Q: What does ωB97M-V//ωB97X-D3(BJ) give for gaseous MoI⁻ (anion of: molybdenum monoiodide)?
A: The spin degeneracy of the electronic ground state is 7.